Calculated properties

trigonal RhBi₂ (P31m) | r2SCAN | bulk modulus B: 41 GPa
chalcopyrite CdSnP2 (I-42d) | HSE06 | calculated E_gap: 1.14 eV; vs experimental value: band gap = 1.2 eV